First-principles data

According to r2SCAN, the (100) surface of ZrCuSiAs (space group P4/nmm) (ending in ZrCuSiAs over ZrCuSiAs) has an outward displacement of the outermost Si atoms relative to the slab centre of -0.12 Å, an outward displacement of the outermost As atoms relative to the slab centre of 0.22 Å, an outward displacement of the outermost Zr atoms relative to the slab centre of -0.21 Å and an outward displacement of the outermost Cu atoms relative to the slab centre of -0.17 Å.
At the r2SCAN+rVV10 level, trigonal PbGd₂At₂ (space group P3̄m1, No. 164) shows a ΔE_hull of 0.0 meV atom⁻¹, a ρ of 8.26 g cm⁻³ and a formation energy with SOC of -1.009 eV atom⁻¹.
According to r2SCAN with HSE06 band edges, a H interstitial (Hᵢ) in triclinic Ca₂Se₃O₈ (space group P1̄, No. 2) has a (+/−) charge transition level above the VBM of 3.11 eV and a (+/−) charge transition level below the CBM of 1.81 eV.
At the r2SCAN+rVV10 level, rhombohedral GaNiCaSr (space group R3m, No. 160) shows a heat of formation of -0.29 eV atom⁻¹.
According to r2SCAN with HSE06 band edges, a H interstitial (Hᵢ) in alpha-AgSbS₂ (space group C2/c, No. 15) (in the growth environment that most promotes this defect) has an E_form at the VBM (q = +1) of 0.15 eV and an E_form at the VBM (q = -1) of 2.95 eV.
At the r2SCAN+rVV10 with HSE06 band edges level, a Li dopant on a Cd site (Li_Cd) in monoclinic CdAg₂GeTeSe₃ (space group Cm, No. 8) (in the growth environment that most promotes this defect) shows an energy of defect formation with the Fermi level at the gap centre of 0.30 eV.
At the HSE06 level, the trigonal InGeTe₃(101̄1) surface (space group P3̄1m, No. 162) (top layer Te, then In, from the bulk band edges) shows a valence band maximum below the vacuum level of 5.61 eV.
According to r2SCAN, the tetragonal CuAg₂GeS₄(110) surface (space group I4̄, No. 82) (top layer half a layer of AgCu, then S) has an electron work function of 6.15 eV.
According to r2SCAN, the tetragonal Cu₄SrSbP₂(001) surface (space group P4/mmm, No. 123) (top layer half a layer of Sr, then P) has a direction-averaged surface stress (tensile positive) of -0.2 N/m.
At the r2SCAN level, a dilute Ta solute on Y's site in tetragonal YC2 (space group I4/mmm) (remark: with a chemical potential of -1.24 eV for the replaced atom) shows a heat of solution ΔH_sol from the pure element of 1.91 eV.
At the r2SCAN with HSE06 band edges level, a vacant N site (Va_N) in monoclinic Al₇YN₈ (space group Cm, No. 8) (Wyckoff site 2a, x = 0.7, y = 0, z = 0.01) (remark: further charges may be stable) shows a (0/−) charge transition level above the VBM of 4.23 eV and a (0/−) charge transition level below the CBM of 0.30 eV.
According to r2SCAN+U, the β-FeSO₄(100) surface (top layer O, then S and 3 O) has an outward displacement of the outermost O atoms relative to the slab centre of -0.04 Å.